First-principles data

With DFT (PBE), we obtain for orthorhombic MgGa2SiN4 (Pmn21) a B0 of 173 GPa.